{"compound": "dissociation of adsorbed CH3C(CH2)NC(CH3)NCH(CH2)CH2 into CH2CH(CH2)NC(CH3)NC(CH2)CH2* and H* on Al-terminated NiAl(100)", "method": "RPBE//rev-vdW-DF2", "remark": "not checked against measurements", "reaction energy (each species adsorbed separately) [eV]": -0.52}
{"compound": "Ir", "space_group": "Fm-3m", "system": "K migration by the vacancy mechanism, on Ir's site, paired with a vacancy of Ir", "method": "optB86b-vdW on r²SCAN geometries", "remark": "the same calculation in r2SCAN missed its lab check on differences between solutes", "activation energy of diffusion with equilibrium vacancies [eV]": 3.53, "activation energy of diffusion at a fixed vacancy concentration [eV]": 1.78}
{"compound": "N on O's site near the interface of SiO2 on Si(001)", "system": "site in the amorphous SiO2 film, 1.3 Å off interface 2, CN = 2 (Si)", "method": "TASK", "remark": "one site in one model; one charge is only metastable; includes a wider rearrangement of the stack; the same calculation in HSE06 missed its lab check", "transition level above valence band of Si (+1/0) [eV]": -0.68, "transition level above valence band of Si (0/-1) [eV]": -0.63}
{"compound": "gaseous SbHBr2", "system": "name: dibromohydridoantimony", "method": "binary-encounter-Bethe (BEB) theory on G0W0 levels//ωB97X-D3(BJ)", "remark": "not checked against measurements", "electron-impact ionization rate coefficient (Maxwellian electrons, kT = 2 eV) [m³/s]": 5.3e-16, "electron-impact ionization rate coefficient (Maxwellian electrons, kT = 3 eV) [m³/s]": 4.2e-15, "electron-impact ionization rate coefficient (Maxwellian electrons, kT = 5 eV) [m³/s]": 2.6e-14, "electron-impact ionization rate coefficient (Maxwellian electrons, kT = 10 eV) [m³/s]": 1.2e-13}
{"compound": "amorphous In-Ga-Zn oxide (In:Ga:Zn = 3:1:1)", "system": "O atom (bonded to 3 In and 1 Zn; 3.30 Å from the defect) at interstitial H (charge -1; as a hydroxyl; nearest metals In at 2.7 Å, In at 2.7 Å, In at 2.7 Å, In at 2.8 Å and Ga at 3.1 Å)", "method": "r2SCAN meta-GGA", "remark": "such values missed their lab check; a learned potential made the glass; metals trap two of the electrons, and in HSE06 such forms are almost never as stable as charge +1; includes a lasting rearrangement of the glass", "quadrupole coupling C_Q of ¹⁷O [MHz]": -1.55, "field-gradient asymmetry η": 0.39}
{"compound": "fluorinated monoclinic ZrO2(-111) surface at a F coverage of 18.0 nm⁻²", "system": "reaction Zr* + 4 F* + 3 Si(CH3)3(OCH3)(g) → Zr vacancy + ZrF(OCH3)3(g) + 3 SiF(CH3)3(g) at a top Zr atom (originally bonded to 6 F; already out on the surface, 6.4 Å from its lattice site), on a reconstructed surface, cell area 1.33 nm²", "method": "rev-vdW-DF2//r²SCAN+rVV10", "remark": "r2SCAN+rVV10 missed its lab check on which materials etch; the surface has many rebuilt forms, and lower ones may exist; the surface is metastable, as it has a lower form", "overall reaction energy per atom removed [eV]": 1.77}
{"compound": "monoclinic zirconia", "space_group": "P2_1/c, monoclinic", "system": "Hf-for-Zr substitution complexed with a N-for-O substitution, charge 0, spin 1/2, on the O site with 3 Zr at a mean 2.09 Å, about C1 symmetry, nucleus: N with 1 Hf at 2.11 Å and 2 Zr at 2.12 to 2.20 Å, part of the defect and with the most spin", "method": "r²SCAN on HSE06 geometries", "remark": "this charge is never the stable one", "quadrupole coupling eQVzz/h of ¹⁴N [MHz]": 6.47, "net spin on the atom (in its Voronoi cell) [electrons]": 0.829}
{"compound": "amorphous Ga-Zn-O with Ga:Zn = 1:1", "system": "Ga atom (with a share of the trapped electrons; neighbours O at 1.89, 1.89 and 1.95 Å; nearest metal Ga at 2.64 Å; 1.67 Å from the defect) at an O vacancy (charge 0; the missing O was bonded to 3 Ga; nearest metals Ga at 1.6 Å, Ga at 1.7 Å, Ga at 2.4 Å, Zn at 3.0 Å and Zn at 3.4 Å)", "method": "LAK on r²SCAN geometries", "remark": "such values missed their lab check; a learned potential made the glass", "quadrupole coupling C_Q of ⁷¹Ga [MHz]": -17.6, "field-gradient asymmetry η": 0.53}
{"compound": "B and Gd co-doped wurtzite AlN (12.5% and 12.5% of cation sites, respectively)", "system": "zero stress, one Al36B6Gd6N48 SQS supercell, coherent switching path through the planar layered-hexagonal structure", "method": "DFT (PBEsol)", "spontaneous polarization (half the charge switched along c) [μC/cm²]": 129.8}
{"compound": "reactant adduct in the vapor-phase protolysis step Nb(CH3)3Cl2 + HCOOH → Nb(HCOO)(CH3)2Cl2 + CH4", "system": "spin singlet", "method": "ωB97X-D3(BJ)", "Nb-C distance (bond that the reaction breaks) [Å]": 2.14, "Nb-C Mayer bond order (bond that the reaction breaks)": 1.13, "H-O distance (bond that the reaction breaks) [Å]": 0.99, "H-O Mayer bond order (bond that the reaction breaks)": 0.89, "Nb-O distance (bond that the reaction forms) [Å]": 2.56, "Nb-O Mayer bond order (bond that the reaction forms)": 0.18}
{"compound": "quartz (silica)", "space_group": "P3_221, trigonal", "system": "C-for-O substitution complexed with a Li interstitial, net magnetization 0 μB (q = +3), 1 μB (q = +2)", "method": "HSE06 hybrid DFT", "remark": "the same atoms are lower as another defect; one charge is never the lowest (negative U); the pair isn't bound at some charges; an unsure charge correction; such energies were too low in their lab check", "vertical emission energy if radiative (electron capture at charge +3) [eV]": 4.84, "vertical photoionization energy (electron release from charge +2) [eV]": 7.79, "vertical photoionization energy (hole release from charge +3) [eV]": 2.99}
{"compound": "amorphous oxide with a metal composition of In:Ga:Zn = 5:1:6", "system": "Ga atom (bonded to 4 O; 2.94 Å from the defect) at interstitial H (charge +1; as a hydroxyl; nearest metals In at 2.6 Å, In at 2.7 Å, In at 2.7 Å, Zn at 2.9 Å and Ga at 2.9 Å)", "method": "r2SCAN meta-GGA", "remark": "such values missed their lab check; a learned potential made the glass; includes a lasting rearrangement of the glass", "quadrupole coupling C_Q of ⁷¹Ga [MHz]": 25.1, "field-gradient asymmetry η": 0.81}
{"compound": "rutile tin dioxide", "system": "Sc-for-Sn substitution, charge 0, spin 1/2, about Cs symmetry, nucleus: Sn with 6 O at 2.06 to 2.08 Å, 4.8 Å from the atom with the most spin, mean of 2 alike", "method": "HSE06 hybrid DFT", "remark": "the isotropic part lacks core polarization", "principal ¹¹⁹Sn hyperfine value (smallest in size) [MHz]": 14.3, "principal ¹¹⁹Sn hyperfine value (middle in size) [MHz]": 16.5, "principal ¹¹⁹Sn hyperfine value (largest in size) [MHz]": 16.6}
{"compound": "diamond cubic silicon", "system": "Al on a lattice site complexed with a Si vacancy, most stable geometry for each charge state", "method": "HSEsol", "remark": "the spin is unsure", "lowest principal value of the elastic dipole (positive if it expands the crystal) (charge -1, Fermi level at the valence band top) [eV]": -24.9, "middle principal value of the elastic dipole (positive if it expands the crystal) (charge -1, Fermi level at the valence band top) [eV]": -8.1, "highest principal value of the elastic dipole (positive if it expands the crystal) (charge -1, Fermi level at the valence band top) [eV]": -8.1}
{"compound": "amorphous oxide with a metal composition of In:Ga:Zn = 1:1:4", "system": "O atom (of those within 4 Å) whose 1s level changes most at an O vacancy (charge +2)", "method": "r²SCAN with half a core hole", "remark": "such values missed their lab check; a learned potential made the glass; some sites include a lasting rearrangement of the glass", "onset of the O K-edge absorption (where the cross-section reaches 0.25 Mb, with 1 eV broadening, calibrated to ZnO's measured peak, mean over 24 sites) [eV]": 531.77, "onset of the O K-edge absorption (where the cross-section reaches 0.25 Mb, with 1 eV broadening, calibrated to ZnO's measured peak, lowest of 24 sites) [eV]": 530.83, "onset of the O K-edge absorption (where the cross-section reaches 0.25 Mb, with 1 eV broadening, calibrated to ZnO's measured peak, highest of 24 sites) [eV]": 533.08, "scatter (1σ) of the onset of the O K-edge absorption (over 24 sites) [eV]": 0.57, "onset of the O K-edge absorption (where the cross-section reaches 0.25 Mb, with 1 eV broadening, calibrated to ZnO's measured peak, mean over the 4 sites where it's bonded to 1 Ga and 3 Zn) [eV]": 532.17, "onset of the O K-edge absorption (where the cross-section reaches 0.25 Mb, with 1 eV broadening, calibrated to ZnO's measured peak, mean over the 5 sites where it's bonded to 1 In, 1 Ga and 1 Zn) [eV]": 531.51}
{"compound": "amorphous Ga-Zn oxide (Ga:Zn = 1:2)", "system": "O atom (bonded to 1 Ga and 2 Zn at 1.84 to 1.98 Å), defect-free, quenched sample 6", "method": "r2SCAN meta-GGA", "remark": "such values missed their lab check; a learned potential made the glass", "quadrupole coupling C_Q of ¹⁷O [MHz]": 4.32, "field-gradient asymmetry η": 0.25}
{"compound": "conversion of aqueous [Ce(H3SiO4)(H2O)7]²⁺ to [Ce(H3SiO4)2(H2O)6]⁺ by uptake of H3SiO4⁻ and loss of H2O", "system": "ligand, in any protonation state: silicate", "method": "ωB97M-V/SMD//B3LYP-D4 with 12 explicit outer waters", "remark": "this method missed its lab check; the method's mean absolute error on like measurements is 2.5 log units", "log10 of the binding constant at 25 °C": 4.0, "standard Gibbs energy of reaction at 25 °C [kJ/mol]": -22.7}
{"compound": "(2×1)-reconstructed Ge(100) carrying one H on every dimer atom and 0.8 adsorbed HF/nm²", "system": "periodic surface cell, 1.28 nm² in area", "method": "HSE06//r²SCAN+rVV10", "remark": "a rebuilt layer, which a real surface needn't reach; r2SCAN+rVV10 missed its lab check on level shifts", "shift of the vacuum level from the unmodified surface (against the potential deep in the slab) [eV]": 0.31}
{"compound": "interstitially incorporated Au in amorphous MoN", "system": "geometry-optimized from the largest cavities, site average", "method": "RPBE on r²SCAN geometries", "remark": "the same calculation in r2SCAN missed its lab check; a learned potential made the glass; other atoms move most in some hops; single hops understate the barrier to diffusion", "barrier of the easiest single hop [eV]": 1.76, "solution energy at the easiest hop's saddle (against bulk Au) [eV]": 3.69}
{"compound": "surface step SiCl2N(C(CH3)(NCH(CH3)2))(CH(CH3)2)* → SiCl2* + iPr-amd* on Ni/Si-terminated NiSi (010) (cell setting b < a < c)", "system": "iPr-amd: N,N'-diisopropylacetamidinate", "method": "harmonic transition-state theory on optB88-vdW//rev-vdW-DF2", "remark": "the same calculation in rev-vdW-DF2 missed its lab check on barriers; the surface itself rearranges", "log10 of the forward rate constant in s⁻¹ (200 °C)": 5.7, "log10 of the forward rate constant in s⁻¹ (300 °C)": 7.1, "log10 of the forward rate constant in s⁻¹ (400 °C)": 8.0, "log10 of the backward rate constant in s⁻¹ (300 °C, per site at unit coverages)": -0.4}
{"compound": "Ge–Si bond oxidation in Ge(SiH3)3-SiH3 (SiGe model cluster) by aqueous ClO⁻", "system": "microsolvated by 3 additional H2O, c(etchant) = 1 mol/L, oxidation in multiple steps", "method": "LC-ωPBE-D3(BJ)/SMD//B3LYP-D4", "remark": "this method missed its lab check", "Gibbs energy of the reactant complex relative to the separated reactants (25 °C) [kJ/mol]": 42.5, "Gibbs energy of the first transition state relative to the separated reactants (Si-O forms, 25 °C) [kJ/mol]": 54.8, "Gibbs energy of the intermediate relative to the separated reactants (with the bond whole, 25 °C) [kJ/mol]": 49.5, "Gibbs energy of the second transition state relative to the separated reactants (Ge-O forms, Ge-Si breaks and O-Cl breaks, 25 °C) [kJ/mol]": 70.2, "Gibbs energy of the product complex relative to the separated reactants (25 °C) [kJ/mol]": -350.2}
{"compound": "beta-gallium oxide", "system": "C-for-O substitution complexed with an O vacancy, at O sites with 3 Ga neighbors (average 1.91 Å) and 4 Ga neighbors (average 2.01 Å), spin moment 1 μB in the +1 charge state and 0 μB in the 0 charge state, with the +1 charge state in a metastable structure", "method": "DD-r²SCAN", "remark": "one charge is never the lowest (negative U); the host also self-traps holes; from an extrapolated curve; such barriers missed their lab check, and real ones can be far lower", "classical capture barrier from the configuration-coordinate curves (hole capture at charge 0) [eV]": 1.10}
{"compound": "Ta at the Σ7 (321)[-111] symmetric tilt grain boundary in fcc Cu", "system": "1.05 solute atoms per nm²", "method": "RPBE", "remark": "the same calculation in r2SCAN missed its lab check", "segregation energy from its most stable site in bulk Cu (negative if bound) (most stable site) [eV]": -0.59}
{"compound": "4H-silicon carbide", "system": "Sc-for-Si substitution complexed with a F interstitial, most stable geometry for each charge state", "method": "HSE06 hybrid DFT", "remark": "not checked against measurements", "change in formation energy at a hydrostatic volume change of -1.5% (charge 0) [meV]": 430, "change in formation energy at a hydrostatic volume change of +1.5% (charge 0) [meV]": -421, "change in formation energy at -2% biaxial strain in the (001) plane (charge 0) [meV]": 854, "change in formation energy at +2% biaxial strain in the (001) plane (charge 0) [meV]": -834, "change in formation energy at -1% strain under uniaxial stress along [100] in the most favourable orientation (charge 0) [meV]": 160, "change in formation energy at +1% strain under uniaxial stress along [100] in the most favourable orientation (charge 0) [meV]": -173}